{"formula": "free-standing (100) slab of polar orthorhombic (Pca21) ZrO2 with 6 cation layers", "case": "bulk P along [001], HF surface density of 1 per 26 Å² on each of the two faces", "xc": "HSE06 on r²SCAN+rVV10 geometries", "remark": "not checked against measurements; sensitive to the arrangement of H; the k-mesh can miss a band edge", "two-surface average ionization energy (IE) [eV]": 8.77, "electron affinity averaged over both surfaces [eV]": 3.15, "calculated band gap (counting any surface states) [eV]": 5.61}
{"formula": "free-standing (100) slab of polar orthorhombic (Pca21) HfO2 with 6 cation layers", "case": "2 by 1 cell, nothing adsorbed on either side, c is the polar direction", "xc": "one-shot HSE06 on r²SCAN+rVV10 orbitals and geometries", "remark": "this method missed its lab check; the k-mesh can miss a band edge", "E_vac − E_VBM(bulk) averaged over both surfaces [eV]": 8.79}